Calculated properties

At the DFT (r2SCAN) level, VMoH3 (P4/nmm) shows a ρ_calc of 6.45 g/cm^3, a cohesive energy of 3.60 eV/atom and a N(EF) of 0.327 per eV per atom.
At the DFT (r2SCAN) level, hexagonal Ca1 O1 S1 Zn1 (P6_3mc, no. 186) shows a κL,max/κL,min at 300 K (r2SCAN, BTE) of 1.27, a lowest directional κL at 300 K (r2SCAN, phonon BTE) of 6.01 W/(m K), a r2SCAN BTE mode-averaged phonon linewidth normalized by frequency at 300 K of 1.7 %, a lattice thermal conductivity along the most conductive direction at 300 K (BTE, r2SCAN) of 7.63 W/(m K), a thermal-conductivity-weighted median phonon mean free path at 300 K from r2SCAN BTE calculations of 24.3 nm and a mean κ_lat at 300 K with no phonon–isotope scattering (r2SCAN phonon BTE) of 7.23 W/(m K).
At the phonons alone in r2SCAN, at 300 K level, rhombohedral BaLuTe2 (barium lutetium telluride) (R-3m, no. 166) shows an electron mean free path at 300 K of 8.6 nm.
At the r2SCAN, of the electrons alone, at long wavelengths level, orthorhombic TlHCO2 (Pnna, no. 52) shows a refr. index of 1.813 and a birefringence δ of 0.067.
According to r2SCAN+rVV10, trigonal YAlN2 (yttrium aluminum nitride) (P3m1, no. 156) has a ρ_calc of 4.60 g/cm^3, an E_hull (compound itself excluded from the hull) of 317 meV per atom and a cohesive energy of 5.96 eV/atom.
At the DFT (r2SCAN) level, tetragonal NaBaCoH6 (sodium barium cobalt hydride) (P4/nmm, no. 129) shows a ρ_calc of 3.47 g/cm^3, an E_hull (compound itself excluded from the hull) of 33 meV per atom and a cohesive energy of 2.85 eV/atom.
According to r2SCAN+rVV10, for the best-conducting or the mean polarisation, rhombohedral Na-Cd-In compound NaCdIn2 (R-3m, no. 166) has a ħω_p of the lowest plasmon (most conductive polarisation or polarisation average) of 10.39 eV.
At the DFT (r2SCAN) level, tetragonal B1 Nb1 O4 (I4_1/amd, no. 141) shows an electronic part of the relative permittivity (εel) of 5.47, a wavenumber of the softest optical phonon of 150 cm^-1, a highest Γ-point phonon frequency including LO–TO splitting of 1143 cm^-1, a combined spectral width of the hyperbolic regions of 419 cm^-1 and a lowest polar phonon frequency of 311 cm^-1.
According to Boltzmann equation in PET-OMAD (on a structure that the potential relaxed and DFT didn't), orthorhombic OsCl2 (osmium chloride) (Pnnm, no. 58) (temperature: 300) has a phonon MFP at 50% of cumulative κL at 300 K from the Boltzmann transport equation with an MLIP of 61.3 nm.
At the DFT (r2SCAN) level, tetragonal ordered Hg0.5Zn0.5S2C2N2 (I-4, no. 82) shows a ρ_calc of 2.91 g/cm^3, an E_hull (compound itself excluded from the hull) of 273 meV per atom and a cohesive energy of 4.43 eV/atom.
According to DFT (r2SCAN), hexagonal NaInTi2O2 (sodium indium titanium oxide) (P-6m2, no. 187) has a cell volume per atom of 13.6 Å3/atom.
According to DFT (r2SCAN), cubic Cs2KSb (cesium potassium antimonide) (F-43m, no. 216) has a magnetic moment of 0.00 μB/atom.
According to Boltzmann equation in r2SCAN, monoclinic GaWN3 (gallium tungsten nitride) (Cc, no. 9) (temperature: 300, grain: 50) has a r2SCAN BTE lattice thermal conductivity at 300 K, averaged over x, y and z of 11.51 W/(m K) and a r2SCAN lattice thermal conductivity at 300 K for a grain size of 50 nm of 5.1 W/(m K).
According to DFT (LDA), rhombohedral LiMgI3 (lithium magnesium iodide) (R3, no. 146) has a TD-DFT optical penetration depth δp at λ = 30.4 nm of 666.5 nm, a TD-DFT optical penetration depth δp at λ = 58.4 nm of 30.8 nm, a TD-DFT reflectivity R at λ = 30.4 nm of 0.03 %, a TD-DFT reflectivity R at λ = 58.4 nm of 3.1 % and an attenuation length at λ = 30.4 nm normalized to its value at λ = 58.4 nm of 21.7.
At the DFT (r2SCAN) level, Hf3AlN (Cmcm) shows a ρ_calc of 11.52 g/cm^3, an E_hull (compound itself excluded from the hull) of -36 meV per atom, a cohesive energy of 6.54 eV/atom and a N(EF) of 0.46 per eV per atom. Experimentally, Hf3AlN (phase not stated) has a density of 11.2 g/cm³ (ceramic).
At the DFT (r2SCAN) level, cubic LiRh2As (lithium rhodium arsenide) (Fm-3m, no. 225) shows a phonon-limited resistivity at 300 K along the most conductive direction (r2SCAN) of 16.83 uOhm cm.
According to DFT (r2SCAN), trigonal Cs-La-Hg-Cd compound CsLaHg2Cd2 (P-3m1, no. 164) has a ρ_calc of 7.36 g/cm^3, an E_hull (compound itself excluded from the hull) of 42 meV per atom, a cohesive energy of 1.62 eV/atom and a N(EF) of 0.87 per eV per atom.
According to r2SCAN+rVV10, orthorhombic K3AgTe2 (potassium silver telluride) (Ibam, no. 72) has a ρ_calc of 3.18 g/cm^3 and a cohesive energy of 2.71 eV/atom.
According to r2SCAN, of the electrons alone, at long wavelengths, orthorhombic C4 Cl2 Hg2 N4 Zn3 (C222, no. 21) has a birefringence δ of 0.038 and a refr. index of 1.549.
According to DFT (r2SCAN), cubic URe3C (uranium rhenium carbide) (Pm-3m, no. 221) has a cell volume per atom of 14.6 Å3/atom.
According to r2SCAN, of the electrons alone, at long wavelengths, tetragonal CsTlO2 (cesium thallium oxide) (I4/mcm, no. 140) has a refr. index of 1.935 and a birefringence δ of 0.328.
At the hybrid DFT (HSE06) level, SbAsO4 (P21/m) shows a theoretical band-gap energy of 4.51 eV.
At the hybrid DFT (HSE06) level, orthorhombic Nd2 O2 Se3 Ti1 (Cmcm, no. 63) (remark: 4f levels left out) shows a theoretical smallest direct gap of 0.88 eV.
According to r2SCAN+rVV10, tetragonal Ba1 Br2 F4 Pb2 (I4/mmm, no. 139) has a magnetic moment of 0.00 μB/atom.
According to rev-vdW-DF2, rhombohedral CaBi2Br2 (calcium bismuth bromide) (R-3m, no. 166) has a magnetic moment of 0.00 μB/atom.
At the DFT (r2SCAN) level, orthorhombic Bi2 O5 Si1 (Aem2, no. 39) shows a theoretical band-gap energy of 2.98 eV.
At the rev-vdW-DF2 level, hexagonal HfTe (hafnium telluride) (P-6m2, no. 187) shows a ρ_calc of 10.94 g/cm^3, an E_hull (compound itself excluded from the hull) of 10 meV per atom and a N(EF) of 0.08 per eV per atom.
According to AMSET in r2SCAN with spin-orbit coupling, orthorhombic Cs-Au-Bi compound Cs2AuBi (Cmcm, no. 63) (temperature: 600, carriers: electrons, doping: 19) has a S (AMSET, ne = 10¹⁹ cm⁻³, T = 600 K) of -430 μV K⁻¹.
At the r2SCAN+rVV10 level, tetragonal NaCa3Pd4N4 (sodium calcium palladium nitride) (P4/mmm, no. 123) shows a magnetic moment of 0.00 μB/atom.
At the DFT (r2SCAN) level, orthorhombic Mg-Hg-In compound MgHgIn (Imm2, no. 44) shows a fraction of incident solar radiation absorbed by a flat surface of 17 %, a negative of the ratio of the real to the imaginary part of the permittivity at 300 nm of 3.45, a reflectivity R(λ = 300 nm) of 84 %, a luminous transmittance in daylight (10 nm film) of 15 %, a polarised reflectance contrast ΔR at 300 nm of 6 points and a plasma frequency anisotropy ωp,mid/ωp,max along the principal axes of 0.96.
At the vdW-DF3-opt2 level, rhombohedral Cl1 Ga1 Ge4 S1 (R3m, no. 160) shows a magnetic moment of 0.00 μB/atom.
According to hybrid DFT (HSE06), Rb2Br3ClF2 (P4/nmm) has a theoretical smallest direct gap of 3.36 eV.